1. ScPdGa (Pnma), (001) surface, 15.0 Å film: SOGGA work function Φ 4.45 eV
2. NiPd4Pt (P1): r2SCAN meta-GGA (remark: doubtful: the cell and its end members may not have kept one structure) mixing energy relative to Pd2Ni and Pd2Pt in the C2/m structure 3.647 meV per atom
3. Ag5Pt (P4/mmm): r2SCAN+SOC (remark: doubtful: it includes the strain energy of another functional's geometry) formation energy per atom 0.00 eV/atom
4. Bi5Se8 (F-43m), (001) surface, 6.0 Å film: GGA-PBEsol surface formation energy 0.17 J m-2
5. L12 AgCu3 (Pm-3m), (111) surface, 6.4 Å film: EAM (force field) surface formation energy 1.07 J m-2
6. Co2Ge4La3 (C2/m): r2SCAN meta-GGA a-axis length 11.57 angstrom, lattice constant b 4.197 angstrom, cell parameter along the c axis 8.266 angstrom
7. PtRu2Sc3, (101)-oriented film, thickness ≈ 12 Å, indexed as {310} in the underlying cubic cell: HSE06 hybrid DFT DOS within ~0.2 eV of EF 0.334 states/eV per atom
8. YScPt2 (Fm-3m): r2SCAN meta-GGA a-axis length 6.779 angstrom, density 11.17 g/cc, mean nearest-neighbor separation 2.936 angstrom, smallest interatomic separation 2.936 angstrom
9. Cd3Se4Zn (P-43m), vanadium substitutional on zinc, 1/4 substitution: GGA-PBEsol substitutional energy 1.46 eV
10. CoNi3Al4 (Cmmm), Zn substituting for Al, 12.5% Zn: HISS DOS within ~0.4 eV of EF 0.212 states/eV per atom, spin polarisation in the vicinity of the Fermi level 9.87 %, total magnetization of the cell 3.525 Bohr magnetons, largest atomic spin magnetic moment 1.534 Bohr magnetons
11. Al8CaMn4 (I4/mmm), Al_Mn× defect, 26-atom host supercell, chemical potentials taken from the elemental phases: r2SCAN meta-GGA (remark: not the ground state; doubtful: it includes the strain energy of another functional's geometry) formation enthalpy -0.31 eV
12. H6Na2Pd(111) surface (Fm-3m), film thickness 8.3 Å: r2SCAN+rVV10 conduction band minimum below the vacuum level 2.37 eV